[r2SCAN] Lu3PtAu2In3 (space group P-62m): bulk modulus = 106 GPa
[r2SCAN+rVV10] CsCu4Sb2 (space group R-3m): volume = 22.0 Å³ per atom